Computed values

Compound, Space group, System, Functional, Work function Φ [eV]
WB2 (10-11) surface, No. 166, film thickness 12.3 Å, DFT-PBEsol, 4.7